| crystal | symmetry | case | theory | remark | result |
|---|---|---|---|---|---|
| BiGaIn2S6 | #11 | vanadium substitutional on gallium | r2SCAN+rVV10 with HSE06 band edges | - | double donor level (2+/+) above Ev 0.92 eV; double donor level (2+/+) below Ec 1.80 eV; donor level (+/0) above Ev 1.09 eV; donor level (+/0) below Ec 1.63 eV; acceptor level (0/-) above Ev 2.37 eV; acceptor level (0/-) below Ec 0.35 eV |
| Na2CaP2S6·8H2O | C2/c | (10-1) surface, ending in 4 H over S, from the bulk band edges | r2SCAN+rVV10 | - | E_vac − E_VBM 5.70 eV |
| cubic Y2O3 | Ia-3 | N on O's site next to Si on Y's site | PBE0 | N_O–Si_Y(+5) has rearranged away from the named sites; N_O–Si_Y(+5) may not be converged | E_bind (isolated defects minus complex) for (N_O-Si_Y)[5+] formed from N_O[4+] + Si_Y[+] 0.97 eV |
| BaCrF6 | C2/m | neutral Ba vacancy, Ba-rich | r2SCAN+U | - | energy of formation 12.88 eV |
| VTe2 (vanadium ditelluride) | #12 | - | r2SCAN+rVV10 | - | monolayer thickness between outermost atomic centers 3.70 angstrom; interlayer d-spacing of the bulk 6.44 angstrom; shortest distance between atoms in adjacent layers 3.76 angstrom |
| spinel zinc thiochromite | - | (100) facet, terminated by a half-occupied layer of Zn, with 2 S beneath, from the bulk band edges | r²SCAN | - | E_vac − E_VBM 6.20 eV |
| AlInP2 | #115 | point defect P_In | r2SCAN with HSE06 band edges | - | FWHM at 300 K of the luminescence from hole capture by a centre of charge 0 0.26 eV |
| GaSb (gallium antimonide) | - | point defect Ga_i, in the growth environment that most promotes this defect | r2SCAN+rVV10 with HSE06 band edges | - | midgap formation energy 1.76 eV |
| BaLa2O7Sc2 | #136 | point defect F_O, Wyckoff position 8j (0.3, 0.3, 0.29), chemical potential limit giving the lowest defect formation energy | r2SCAN with HSE06 band edges | further charges may be stable | midgap formation energy -1.08 eV |
| Y2IrGe2 | C2/m | (20-1) surface, ending in Y over YGe | r²SCAN | - | surface energy γ 1.00 J m-2 |
| Rh (rhodium metal) | - | cobalt–vacancy pair moving on the rhodium sublattice | r²SCAN | - | three-dimensional migration energy 1.57 eV; highest saddle-point energy for solute jumps 1.07 eV; diffusion activation energy 3.43 eV; energy required to form a vacancy 1.81 eV; solute–vacancy binding energy Eb (Eb > 0 for attraction) -0.06 eV |
| rutile titanium dioxide | #136 | point defect Si_O | r2SCAN with HSE06 band edges | further charges may be stable | N_unpaired (q = +4) 0.00; N_unpaired (q = +3) 1 |
| (NbxBi1−x)2O5 (x = 0.875) | #15 | statistically disordered mixed crystal | r²SCAN | - | formation enthalpy -2.62 eV atom⁻¹ |
| KNd(SO4)2·H2O | P21/c | K vacancy, in the growth that favours it most | r2SCAN with HSE06 band edges | further charges may be stable | midgap formation energy -0.18 eV |
| GaSiTe3 | #162 | - | r2SCAN+rVV10 | - | layer exfoliation energy 17.5 meV/Å²; exfoliation energy per atom 72 meV/atom; exfoliation energy relative to a lower-energy bulk stacking 17.9 meV/Å² |
| As3Ga5S3 | #25 | point defect Va_Ga, position 1a, x/a = 0, y/b = 0, z/c = 0 | HSE06 | - | triple acceptor level (2-/3-) above Ev 1.22 eV; triple acceptor level (2-/3-) below Ec 0.49 eV |
| Sr3WO6 (tristrontium tungstate) | #148 | point defect Va_O, 18f (0.03, 0.18, 0.41) | r2SCAN with HSE06 band edges | further charges may be stable | N_unpaired (q = +2) 0.00; N_unpaired (q = +1) 1; N_unpaired (q = 0) 0.00 |
| DyLi3Sb2 | #164 | (01-11) facet, terminated by a half-occupied layer of Li, with Li and Sb beneath | r²SCAN | - | outward relaxation of surface Li atoms relative to the slab center -0.46 angstrom |
| BaMg2P2 | #164 | point defect S_P | r2SCAN+rVV10 with HSE06 band edges | - | donor level (+/0) above Ev 1.76 eV; donor level (+/0) below Ec 0.03 eV |
| TlHCO2 (thallium formate) | #52 | point defect Pb_Tl, in equilibrium with the host's decomposition products | r2SCAN with HSE06 band edges | - | defect formation energy of the +1 charge state for EF at the valence band edge -1.52 eV; defect formation energy of the 0 charge state for EF at the valence band edge 1.86 eV; defect formation energy of the -1 charge state for EF at the valence band edge 5.47 eV |
| Ta6Zn7 | R-3m | (10-11) surface, ending in half a plane of Ta over 2 Zn | r²SCAN | - | electron work function 4.48 eV |
| Y2Mo0.75Ti1.25O7 | #88 | statistically disordered mixed crystal | r2SCAN+U | - | mean nearest-neighbour Mo–O distance 2.03 angstrom; mean nearest-neighbour Ti–O distance 1.97 angstrom |
| BaCa2Se3 | #164 | (10-10) facet, terminated by a half-occupied layer of BaSe, with CaSe beneath | r2SCAN+rVV10 | - | occupied surface-state energy relative to the VBM 0.23 eV; mean in-plane tensile surface stress 0.0 N/m |
| CuAuAl4 | P4/mmm | (100) surface, ending in AuAl2 over CuAl2 | r²SCAN | - | electron work function 4.68 eV |
| AgNb2PS10 | #15 | (100) facet, S-terminated, with 2 S beneath | r2SCAN+rVV10 | - | outward relaxation of surface S atoms relative to the slab center 0.02 angstrom |
| ScSbTe3 | Pnma | (101) surface, ending in Sb over half a plane of Te and Te, from the bulk band edges | HSE06 | - | E_vac − E_CBM 3.35 eV |
| Al2Ca3P4 | #15 | point defect Si_Al, in the growth environment that most promotes this defect | r2SCAN with HSE06 band edges | further charges may be stable | defect formation energy of the +1 charge state for EF at the valence band edge -0.40 eV; defect formation energy of the -1 charge state for EF at the valence band edge 3.25 eV |
| Ac3IS8Si2 | #15 | point defect N_S, 8f (0.15, 0.1, 0.85) | r2SCAN+rVV10 with HSE06 band edges | further charges may be stable | zero-phonon line for electron capture in charge state 0 3.19 eV; dFC (electron capture, initial charge state 0) 0.83 eV; mean phonon energy ħω for electron capture at q = 0 36 meV; lower bound on the Huang–Rhys factor S for electron capture in charge state 0 23.2; classical activation energy for non-radiative electron capture by a centre of charge 0 1.68 eV; PL band maximum ħω_max for radiative capture of a CBM electron in charge state 0 2.36 eV |
| Al2Ga3P3S3 | #25 | point defect O_P, Wyckoff site 2g, x = 0, y = 0.17, z = 0.24, growth conditions minimizing the defect's E_form | r2SCAN with HSE06 band edges | further charges may be stable | defect formation energy of the +1 charge state for EF at the valence band edge 1.61 eV; defect formation energy of the 0 charge state for EF at the valence band edge 3.07 eV; defect formation energy of the -1 charge state for EF at the valence band edge 4.48 eV; defect formation energy of the -2 charge state for EF at the valence band edge 7.50 eV; defect formation energy of the -3 charge state for EF at the valence band edge 10.28 eV |
| Ba2NiO6Te | #166 | (10-14) facet, terminated by a half-occupied layer of Ba, with O beneath | r2SCAN+U | - | surface LUMO depth below the bulk conduction band minimum 0.34 eV; mean in-plane tensile surface stress 0.8 N/m |
| YAG (YAG) | #230 | point defect O_i, in the growth environment that most promotes this defect | r2SCAN with HSE06 band edges | further charges may be stable | defect formation energy of the +2 charge state for EF at the valence band edge 2.26 eV; defect formation energy of the +1 charge state for EF at the valence band edge 2.08 eV; defect formation energy of the 0 charge state for EF at the valence band edge 3.21 eV; defect formation energy of the -1 charge state for EF at the valence band edge 6.82 eV; defect formation energy of the -2 charge state for EF at the valence band edge 10.28 eV |
| AuGa5Sc3 | #189 | (10-10) facet, Ga-terminated, with Ga and Sc beneath | r²SCAN | - | electron work function 4.63 eV |